DFT results

[r²SCAN+rVV10] lithium thallium bismuth bromide (LiTl2BiBr6) (P21/c, No. 14): mean Bader charge on lithium atoms = 0.91 e, mean Bader charge on thallium atoms = 0.71 e, mean Bader charge on bismuth atoms = 1.53 e, mean Bader charge on bromine atoms = -0.64 e
[r2SCAN] BaSrMg2 intermetallic (P4/mmm, No. 123): mean Bader charge on barium atoms = 0.86 e, mean Bader charge on strontium atoms = 1.15 e, mean Bader charge on magnesium atoms = -1.00 e
[r2SCAN] Ba3Pd3Ga intermetallic (C2/m, No. 12): mean Bader charge on barium atoms = 1.15 e, mean Bader charge on palladium atoms = -1.14 e, mean Bader charge on gallium atoms = -0.05 e
[r2SCAN] strontium lanthanum germanide (Sr3La2Ge4) (P21/c, No. 14): mean Bader charge on strontium atoms = 1.32 e, mean Bader charge on lanthanum atoms = 1.38 e, mean Bader charge on germanium atoms = -1.68 e
[r²SCAN+U] Sr3CoRuO6 (C2/c): mean Bader charge on strontium atoms = 1.59 e, mean Bader charge on cobalt atoms = 1.28 e, mean Bader charge on ruthenium atoms = 1.73 e, mean Bader charge on oxygen atoms = -1.30 e
[r2SCAN] Sc4Mg3Zn intermetallic (P4/mmm, No. 123): mean Bader charge on scandium atoms = 1.04 e, mean Bader charge on magnesium atoms = -0.72 e, mean Bader charge on zinc atoms = -2.03 e
[r2SCAN] Y12Co6Bi (Im-3): mean Bader charge on yttrium atoms = 1.24 e, mean Bader charge on cobalt atoms = -1.90 e, mean Bader charge on bismuth atoms = -2.04 e
[r2SCAN] Sc2Mg5In intermetallic (Amm2, No. 38): mean Bader charge on indium atoms = -2.81 e
[r2SCAN] Ti4Ga5Al intermetallic (P4/m, No. 83): mean Bader charge on titanium atoms = 1.03 e, mean Bader charge on gallium atoms = -0.85 e, mean Bader charge on aluminum atoms = 0.16 e
[r2SCAN] Ga7Al5 intermetallic (C2/m, No. 12): mean Bader charge on gallium atoms = -0.34 e, mean Bader charge on aluminum atoms = 0.48 e
[r²SCAN+rVV10] strontium platinum antimonide (SrPtSb2) (P21/m, No. 11): mean Bader charge on strontium atoms = 1.44 e, mean Bader charge on platinum atoms = -1.13 e, mean Bader charge on antimony atoms = -0.15 e
[r²SCAN+rVV10] cesium bismuth zinc chloride (CsBiZn2Cl8) (R-3, No. 148): mean Bader charge on cesium atoms = 0.89 e, mean Bader charge on bismuth atoms = 1.79 e, mean Bader charge on zinc atoms = 1.17 e, mean Bader charge on chlorine atoms = -0.63 e
[r2SCAN] HfNb2Ga4 intermetallic (I4/mmm, No. 139): mean Bader charge on hafnium atoms = 1.46 e, mean Bader charge on niobium atoms = 0.65 e, mean Bader charge on gallium atoms = -0.69 e
[r²SCAN+rVV10] C20H10F2N2O2 (P-1): mean Bader charge on carbon atoms = 0.26 e, mean Bader charge on hydrogen atoms = 0.11 e, mean Bader charge on oxygen atoms = -1.18 e, mean Bader charge on nitrogen atoms = -1.28 e, mean Bader charge on fluorine atoms = -0.69 e
[r2SCAN] vanadium chromium zinc carbide (V2Cr4Zn3C3) (C2/c, No. 15): mean Bader charge on vanadium atoms = 1.25 e, mean Bader charge on chromium atoms = 0.91 e, mean Bader charge on zinc atoms = -0.40 e, mean Bader charge on carbon atoms = -1.64 e
[r2SCAN] Sc5ZnIn4 intermetallic (P4/mmm, No. 123): mean Bader charge on scandium atoms = 1.30 e, mean Bader charge on zinc atoms = -1.39 e, mean Bader charge on indium atoms = -1.28 e